Calculated properties

Compound	Space group	Functional	Magnetic moment [μB/atom]
RuAl4Ni5	P3m1, no. 156	r2SCAN	0.3